When perovskite lutetium nickelate in Pnma, #62 (double counting: following, bands: pbesol, kelvin: 600) is calculated with PBEsol+DMFT at 600 K, the fraction of states at the poorer edge of the gap from a single magnetic species in dynamical mean-field theory is 0.00 %.
When LuNiO2 in C2/m, #12 (double counting: following, bands: pbesol, kelvin: 600) is calculated with PBEsol+DMFT at 600 K, the fraction of states at the poorer edge of the gap from a single magnetic species in dynamical mean-field theory is 78 %.